compound  space group  method  direct optical absorption coefficient α at λ = 589 nm [per μm]
Ba3O2(AsO4)  Cmc21  r2SCAN shifted to the HSE06 gap  7.2